D022 NbAl3
functional: HSE03
N(E) within ~0.4 eV of EF: 0.132 states/eV per atom

HfZrAsP in P-3m1, neutral Hf vacancy, 32-atom cell
functional: r²SCAN
N(E) within ~0.4 eV of EF: 0.346 states/eV per atom

LaCuO3 in R-3c, scandium dopant on a lanthanum site, 1 of 8 replaced
functional: HSEsol
N(E) within ~0.4 eV of EF: 0.187 states/eV per atom

NbAu2 in P6/mmm, cobalt dopant on a niobium site, 1 of 9 replaced
functional: PBEsol
N(E) within ~0.4 eV of EF: 0.486 states/eV per atom
spin polarization near EF: -12.30 %
largest on-site spin moment: 1.725 μB

Cr2RhN in P-6m2, neutral vacant rhodium site, cell size N_atoms = 36
functional: HSE06
N(E) within ~0.4 eV of EF: 0.642 states/eV per atom

Sr2Cu3Ga4Ge in P-4m2, silicon dopant on a gallium site (site 1 of 3), 25% Si-doped
functional: SCAN+rVV10
N(E) within ~0.4 eV of EF: 0.307 states/eV per atom

ScZrPSe in R3m, neutral selenium self-interstitial, cell size N_atoms = 52
functional: SCAN+rVV10
N(E) within ~0.4 eV of EF: 0.344 states/eV per atom

SnZnCrSe4 in Imma
functional: HSE06
N(E) within ~0.4 eV of EF: 0.244 states/eV per atom

BaNi4O8 in R-3m
functional: AM05+U
N(E) within ~0.4 eV of EF: 0.232 states/eV per atom
spin polarization near EF: 10.87 %
largest on-site spin moment: 1.740 μB

Mg3FeAl9Si5 in P31m
functional: PBEsol
N(E) within ~0.4 eV of EF: 0.258 states/eV per atom

WAlO4 in Cmmm, boron dopant on an oxygen site (next to 1 Al and 2 W), 6.25% B-doped
functional: MN12-L
N(E) within ~0.4 eV of EF: 0.130 states/eV per atom

SrMg6Ge2 in P4/mmm, bismuth dopant on a germanium site, 1 of 8 replaced
functional: r²SCAN+SOC
N(E) within ~0.4 eV of EF: 0.311 states/eV per atom

Ba8Pt5 in Amm2
functional: MS1
N(E) within ~0.4 eV of EF: 0.603 states/eV per atom

Ta2MoZn in P4/mmm, indium dopant on a zinc site, 1 of 8 replaced
functional: r²SCAN+D3(BJ)-ATM+SOC
N(E) within ~0.4 eV of EF: 0.444 states/eV per atom

Mn4ZnN3 in P63/mmc
functional: LDA
N(E) within ~0.4 eV of EF: 0.747 states/eV per atom
spin polarization near EF: -4.33 %
largest on-site spin moment: 2.708 μB

Hf4PtAu7Al4 in Imm2, middle pair
functional: HSE06
N(E) within ~0.4 eV of EF: 0.225 states/eV per atom

Ni3GeS4 in I-42m
functional: PBEsol
N(E) within ~0.4 eV of EF: 0.746 states/eV per atom

CaRhFeP2 in F222
functional: MS1
N(E) within ~0.4 eV of EF: 0.338 states/eV per atom

Ti4NbAl5 in Cm, neutral Nb interstitial, 30-atom cell
functional: PBEsol
remark: doubtful: a label or description may not fit the structure that was computed
N(E) within ~0.4 eV of EF: 0.760 states/eV per atom

Ta4Mo2Zn3Ga in Amm2
functional: r²SCAN
N(E) within ~0.4 eV of EF: 0.411 states/eV per atom

Ti5NbAl6 in Immm, zinc dopant on an aluminum site (next to 4 Al, 2 Nb and 6 Ti), 1 of 18 replaced
functional: HSE06
N(E) within ~0.4 eV of EF: 0.529 states/eV per atom

NbMoCr2C2 in P4mm, neutral hydrogen in an interstitial position, cell size N_atoms = 24
functional: SCAN+rVV10
N(E) within ~0.4 eV of EF: 0.606 states/eV per atom

WMo2CrN4 in P3m1, carbon dopant on a nitrogen site (site 5 of 8), 4.17% C-doped
functional: AM05
remark: doubtful: the average over energy may be far from the value at the Fermi level itself, and can even change the other way
N(E) within ~0.4 eV of EF: 0.486 states/eV per atom

TaW3S2Se6 in Pm, neutral vacant selenium site (site 3 of 6), cell size N_atoms = 24
functional: r²SCAN
remark: doubtful: the average over energy may be far from the value at the Fermi level itself, and can even change the other way
N(E) within ~0.4 eV of EF: 0.147 states/eV per atom

Nb3Ru4Al in P4/mmm
functional: HISS
N(E) within ~0.4 eV of EF: 0.423 states/eV per atom

MgVGe in P4/nmm, neutral vacant vanadium site, cell size N_atoms = 24
functional: HSE12s
N(E) within ~0.4 eV of EF: 0.449 states/eV per atom

Y3Rh3In2 in P63/mcm, silver dopant on an indium site, 1 of 8 replaced
functional: HSE06
N(E) within ~0.4 eV of EF: 0.511 states/eV per atom

RuRh7Pt4 in P-3m1, gold dopant on a rhodium site (site 4 of 4), 14.3% Au-doped
functional: vdW-DF3-opt1
N(E) within ~0.4 eV of EF: 1.384 states/eV per atom

ZrPtSe2Te2 in P3m1
functional: optB88-vdW
N(E) within ~0.4 eV of EF: 0.319 states/eV per atom

Zr3Ag in Pm-3n, copper dopant on a silver site, 1 of 8 replaced
functional: HSE06
N(E) within ~0.4 eV of EF: 0.834 states/eV per atom

LaSc2NO2 in P-3m1, neutral vacant nitrogen site, cell size N_atoms = 24
functional: r²SCAN
N(E) within ~0.4 eV of EF: 0.340 states/eV per atom

UCo4B in P6/mmm, hafnium dopant on a uranium site (18-fold site), 1 of 6 replaced
functional: LDA
remark: doubtful
N(E) within ~0.4 eV of EF: 1.233 states/eV per atom
spin polarization near EF: -21.02 %
total spin moment per cell: 4.62 μB
largest on-site spin moment: 0.749 μB